According to r2SCAN+rVV10, Rb5TaS4F2 [Amm2] has a CBM effective mass of 2.30 m_e.